Simulation summary

- Co2PdSi2 [P4/mbm], (100) surface, 9.9 Å film: DFT-PBEsol DOS within ~0.2 eV of E_F 0.701 states/eV per atom
- Ag4Cu, (0001)-oriented slab, approximately 11 Å thick, {111} in cubic notation, with palladium replacing the outermost silver: DFT (LDA) DOS within ~0.2 eV of E_F 0.492 states/eV per atom
- Ca3ZnAl3Ge2 [P-62m], (10-10) surface, 18.1 Å film: DFT-r2SCAN DOS within ~0.2 eV of E_F 0.314 states/eV per atom
- AuCuIn4 [P4/mmm, #123], (101) surface, 11.1 Å thick layer: r2SCAN+D4 DOS within ~0.2 eV of E_F 0.429 states/eV per atom
- BaSrAg2Zn2 [P-3m1, #164], (11-20) surface, 4.6 Å thick layer: DFT-PBEsol (remark: doubtful) DOS within ~0.2 eV of E_F 0.547 states/eV per atom
- SnGe2 [I-4m2]: DFT-PBEsol DOS within ~0.2 eV of E_F 0.069 states/eV per atom
- LaPt, (110)-oriented slab, around 13 Å in thickness: PBEsol+U DOS within ~0.2 eV of E_F 0.545 states/eV per atom
- Ti5MnRh4 [P4/mmm], (101) surface, 5.8 Å film: HSE03 DOS within ~0.2 eV of E_F 0.647 states/eV per atom
- Ni3Ge2 [R-3m, #166], (0001) surface, 12.2 Å thick layer: DFT-PBEsol DOS within ~0.2 eV of E_F 0.615 states/eV per atom
- TiCo2Sn [P4/mmm], (110) surface, 4.3 Å film: DFT-PBEsol (remark: doubtful) DOS within ~0.2 eV of E_F 0.785 states/eV per atom
- iron monostannide, (10-11)-oriented slab, approximately 8 Å thick, with Pb on the outermost Sn sites: DFT-PBEsol DOS within ~0.2 eV of E_F 0.939 states/eV per atom, spin polarisation in the vicinity of the Fermi level -38.45 %, largest single-site spin moment (m_max) 2.380 μB
- Au2PdSn [I-4m2, #119], (100) surface, 6.1 Å thick layer: DFT-r2SCAN (remark: doubtful) DOS within ~0.2 eV of E_F 0.395 states/eV per atom
- tetragonal molybdenum monoboride, (100) surface, 7.8 Å thick layer: DFT-r2SCAN DOS within ~0.2 eV of E_F 0.643 states/eV per atom
- Sc5PdNi4 [P4/mmm, #123], (110) surface, 4.5 Å thick layer: DFT-PBEsol DOS within ~0.2 eV of E_F 0.793 states/eV per atom
- RuCu2Al3 [P4/mmm, #123], (101) surface, 14.2 Å thick layer: BEEF-vdW DOS within ~0.2 eV of E_F 0.316 states/eV per atom
- AuAl [P4/nmm, #129], (110) surface, 10.0 Å thick layer: DFT-r2SCAN DOS within ~0.2 eV of E_F 0.221 states/eV per atom
- Ni5Cu [P4/mmm, #123]: r2SCAN+rVV10 DOS within ~0.2 eV of E_F 1.135 states/eV per atom, spin polarisation in the vicinity of the Fermi level -72.42 %, largest single-site spin moment (m_max) 0.785 μB
- Mg3RhAl3Si2 [P-62m], (10-10) surface, 5.8 Å film: HISS DOS within ~0.2 eV of E_F 0.390 states/eV per atom
- AgIn8 [I4/mmm, #139]: GAM DOS within ~0.2 eV of E_F 0.440 states/eV per atom
- Au6AgSn8 [R-3, #148], (11-20) surface, 8.1 Å thick layer: DFT-HSE06 (remark: doubtful) DOS within ~0.2 eV of E_F 0.328 states/eV per atom
- YScAu2Ga2 [P-3m1, #164]: DFT-PBEsol DOS within ~0.2 eV of E_F 0.433 states/eV per atom, shear modulus (VRH average) 54.93 GPa, Hill Young's modulus E_H 140.6 GPa, single-crystal elastic constant C11 226.9 GPa, single-crystal elastic constant C12 99.49 GPa, single-crystal elastic constant C13 55.39 GPa
- Rh4Cu [I4/m], (110) surface, 8.4 Å film: r2SCAN+SOC DOS within ~0.2 eV of E_F 1.510 states/eV per atom
- MoNiCu [P-6m2, #187], (11-20) surface, 6.1 Å thick layer: DFT-PBEsol DOS within ~0.2 eV of E_F 1.248 states/eV per atom
- HfAgCuIn [F-43m, #216], (110) surface, 6.9 Å thick layer: DFT-PBEsol DOS within ~0.2 eV of E_F 0.720 states/eV per atom
- CaFe2SiP [I4mm]: MGGAC DOS within ~0.2 eV of E_F 0.757 states/eV per atom
- W4B3 [C2/m, #12], (010) surface, 7.7 Å thick layer: DFT-HSE06 DOS within ~0.2 eV of E_F 0.416 states/eV per atom
- W2PtPd3 [Pmm2], (110) surface, 4.5 Å film: DFT-PBEsol DOS within ~0.2 eV of E_F 0.803 states/eV per atom
- PdAu [Pmma, #51], (100) surface, 11.7 Å thick layer: DFT-r2SCAN DOS within ~0.2 eV of E_F 0.705 states/eV per atom
- Hf5Zn3 [P4/mmm, #123], (110) surface, 6.8 Å thick layer: DFT-HSE06 DOS within ~0.2 eV of E_F 0.590 states/eV per atom
- Y3Ru2Zn [P4/mmm, #123], (110) surface, 4.8 Å thick layer: DFT-PBEsol (remark: doubtful) DOS within ~0.2 eV of E_F 1.006 states/eV per atom
- Y2ZrRh3 [P-3m1, #164]: DFT-PBEsol DOS within ~0.2 eV of E_F 0.672 states/eV per atom, shear modulus (VRH average) 34.49 GPa, Hill Young's modulus E_H 95.32 GPa, single-crystal elastic constant C11 191.3 GPa, single-crystal elastic constant C12 117.9 GPa, single-crystal elastic constant C13 106.0 GPa
- Pd3Cu, (0001) film, about 9 Å thick, with Au for the outermost Cu: DFT-PBEsol DOS within ~0.2 eV of E_F 1.272 states/eV per atom